DFT results

r²SCAN predicts that Y6NiAl2 (space group Immm) has a maximum local moment m_max of 0.13 Bohr magnetons, a volume magnetization μ0M of 0.02 T, an absolute value of the spin polarization at EF of 2 % and an energy of the lowest non-ferromagnetic order relative to the ferromagnetic state of 8 meV per magnetic atom.